Calculated properties

BaCa3O4 [Pm-3m] by WC -> Poisson's ratio from the Hill-averaged bulk and shear moduli 0.247, polycrystalline P-wave velocity 6.548 km s⁻¹, aggregate shear-wave velocity VS 3.795 km s⁻¹, elastic Debye temperature θD 498.2 K
zinc-blende cadmium selenide [F-43m] by DFT-r2SCAN -> Poisson's ratio from the Hill-averaged bulk and shear moduli 0.366, polycrystalline P-wave velocity 3.631 km s⁻¹, aggregate shear-wave velocity VS 1.667 km s⁻¹, elastic Debye temperature θD 182.2 K; vs experiment: CdSe (P63mc): Poisson's ratio = 0.37, longitudinal speed of sound = 3.57 km/s (single crystal, low temperature, resonant Brillouin scattering), transverse speed of sound = 1.54 km/s (single crystal, 300 K, piezoelectrically active shear mode), Debye temperature = 180 K
TlSbF6 (thallium hexafluoroantimonate) [R-3] by DFT-PBEsol (remark: doubtful: two programs disagree under PBEsol) -> Poisson's ratio from the Hill-averaged bulk and shear moduli 0.315
antiperovskite Cu4N by DFT-PBEsol -> Poisson's ratio from the Hill-averaged bulk and shear moduli 0.347, polycrystalline P-wave velocity 5.450 km s⁻¹, aggregate shear-wave velocity VS 2.636 km s⁻¹, elastic Debye temperature θD 396.4 K
TiWCo6 [Fm-3m] by vdW-DF2 -> Poisson's ratio from the Hill-averaged bulk and shear moduli 0.262, polycrystalline P-wave velocity 6.106 km s⁻¹, aggregate shear-wave velocity VS 3.467 km s⁻¹, elastic Debye temperature θD 498.5 K
LiMgPtBi [F-43m], in the unit cell of LiMgPtSb by DFT-r2SCAN -> Poisson's ratio from the Hill-averaged bulk and shear moduli 0.389, polycrystalline P-wave velocity 3.801 km s⁻¹, aggregate shear-wave velocity VS 1.621 km s⁻¹, elastic Debye temperature θD 212.1 K
Ir3CuN [Pm-3m] by DFT (LDA) -> Poisson's ratio from the Hill-averaged bulk and shear moduli 0.361, polycrystalline P-wave velocity 5.017 km s⁻¹, aggregate shear-wave velocity VS 2.339 km s⁻¹, elastic Debye temperature θD 337.5 K
vacancy-ordered double perovskite cesium tellurium chloride by DFT-PBEsol -> Poisson's ratio from the Hill-averaged bulk and shear moduli 0.264, aggregate shear-wave velocity VS 1.319 km s⁻¹, elastic Debye temperature θD 138.3 K
half-Heusler TiPtSn [F-43m] by DFT-r2SCAN -> Poisson's ratio from the Hill-averaged bulk and shear moduli 0.317, polycrystalline P-wave velocity 4.817 km s⁻¹, aggregate shear-wave velocity VS 2.494 km s⁻¹, elastic Debye temperature θD 307.5 K
NbRuFeIn [F-43m] by DFT-HSE06 -> Poisson's ratio from the Hill-averaged bulk and shear moduli 0.262, polycrystalline P-wave velocity 6.179 km s⁻¹, aggregate shear-wave velocity VS 3.510 km s⁻¹, elastic Debye temperature θD 470.9 K
ScAl3N4 [P-43m] by DFT (LDA) -> Poisson's ratio from the Hill-averaged bulk and shear moduli 0.314, polycrystalline P-wave velocity 9.445 km s⁻¹, aggregate shear-wave velocity VS 4.918 km s⁻¹, elastic Debye temperature θD 733.9 K
VRuCoNi [Pmmm] by DFT-PBEsol -> Poisson's ratio from the Hill-averaged bulk and shear moduli 0.276, polycrystalline P-wave velocity 6.806 km s⁻¹, aggregate shear-wave velocity VS 3.784 km s⁻¹, elastic Debye temperature θD 555.6 K